Calculated properties

Mg2Zn8Se2TeS7 (Pm, No. 6)
functional: r2SCAN
directionally averaged hole effective mass (harmonic mean): 0.404 m0
ΔE_mix vs. R3m MgZn4SeTe4 and R3m MgZn4SeS4: 10.57 meV atom⁻¹

CeOsSi3 (I4mm, No. 107), (100)-oriented surface, 6.2 Å thick layer
functional: r2SCAN
E_vac − E_F: 4.22 eV

YbZnPb (P63mc, No. 186), (10-10)-oriented surface, 8.1 Å thick layer
functional: r2SCAN
E_vac − E_F: 4.23 eV

Hf2TiRh2NiAl3 (Amm2, No. 38), Al_Rh^0, simulation box of 27 atoms
functional: r2SCAN+SOC
electronic DOS in a window of about ±0.4 eV centered on the Fermi energy: 0.399 states/eV per atom

TiNbSb (P4/nmm, No. 129), (001)-oriented surface, 17.6 Å thick layer
functional: r2SCAN+SOC
electronic DOS in a window of about ±0.2 eV centered on the Fermi energy: 0.753 states/eV per atom

Mg4As7P (P1, No. 1)
functional: r2SCAN
directionally averaged hole effective mass (harmonic mean): 0.892 m0
arithmetic mean of the Voigt and Reuss shear moduli: 20.27 GPa
Hill Young's modulus E_H: 53.50 GPa
ΔE_mix vs. Pna21 MgP2 and Pna21 MgAs2: 7.272 meV atom⁻¹
ν (Hill average): 0.320
polycrystalline longitudinal elastic wave velocity v_l: 4.726 km s⁻¹

K2TaNbO6 (I4mm, No. 107)
functional: MACE-MPA-0 (machine-learned potential)
ΔE_mix vs. P4mm KNbO3 and P4mm KTaO3: 0.658 meV atom⁻¹

V2W6Sn (Immm)
functional: r2SCAN
mass per unit volume: 15.36 g/cm³
average nearest-neighbor distance ⟨d_NN⟩: 2.672 Å
lattice parameter along the a axis: 3.158 Å
cell parameter along the b axis: 9.488 Å
c-axis length: 9.551 Å
average distance from V to its 2 nearest neighbors: 2.719 Å

Ag8Sn3 (C2/m, No. 12), Ga_Sn (next to 11 Ag and 1 Sn), site fraction 1/9
functional: r2SCAN+SOC
electronic DOS in a window of about ±0.4 eV centered on the Fermi energy: 0.287 states/eV per atom

In8P5As3 (P3m1, No. 156), S_P (site 5 of 5), site fraction 1/15
functional: r2SCAN
remark: doubtful
energy of substitution: 0.02 eV

HfTiGe (P31m, No. 157), V_Ge^0 (next to 6 Hf and 3 Ti), relative to the pure elements, supercell of 27 atoms
functional: r2SCAN+SOC
formation enthalpy: 4.37 eV

ZrIr2Pd (P4/mmm, No. 123), Ir_Zr^0, simulation box of 32 atoms
functional: HSE06
electronic DOS in a window of about ±0.4 eV centered on the Fermi energy: 0.698 states/eV per atom

NbIrCo4 (F-43m), neutral N interstitial, 24-atom cell
functional: r2SCAN
largest displacement of a host atom: 0.360 Å

Pd2AuBi (Fm-3m), (110) surface, 7.0 Å film
functional: PBEsol
E_vac − E_F: 4.66 eV

BaUTe4 (C2/m, No. 12)
functional: HISS
remark: doubtful: the k-mesh, or the interpolation on it, may be too coarse
maximum local spin moment: 2.060 μB

UAsTe (P4/nmm, No. 129), (100)-oriented surface, 4.1 Å thick layer
functional: PBEsol
surface formation energy: 0.86 J m⁻²

V3C2 (R-3c, No. 167)
functional: PBEsol
bulk modulus B_0: 278 GPa

1T-Li2NiO2
functional: N12
maximum local spin moment: 1.447 μB

HfRhP (P31m), neutral P vacancy (next to 3 Hf and 6 Rh), 27-atom cell, from the pure elements
functional: SG4
formation enthalpy: 2.13 eV

orthorhombic MgSiO3 perovskite, Se_O (4-fold site), site fraction 1/24
functional: LDA
calculated widest DOS gap near the Fermi level E_F: 3.849 eV
calculated HOMO-LUMO gap: 3.849 eV
experimental value: undoped MgSiO3 (enstatite, Pbca): band gap = 8.8 eV (300 K, normal-incidence specular reflectance)

MnGeSe4 (P2/m, No. 10), 2D sheet, layer number N = 1
functional: LDA
electronic DOS in a window of about ±0.2 eV centered on the Fermi energy: 0.312 states/eV per atom
spin polarization near E_F: -23.78 %
maximum local spin moment: 2.670 μB

Al2S3 (C2/m, No. 12), (100)-oriented surface, 14.9 Å thick layer
functional: PBEsol
ionization potential: 6.19 eV

Ti2TaSn (P4/mmm, No. 123), (110)-oriented surface, 7.2 Å thick layer
functional: r2SCAN
electronic DOS in a window of about ±0.2 eV centered on the Fermi energy: 0.948 states/eV per atom

Li4Ba3Bi4 (C2/m), Sb substituting for Bi (6-fold site), 1 in 12
functional: vdW-DF3-opt2
remark: doubtful: it includes the strain energy of another functional's geometry
energy of substitution: -0.28 eV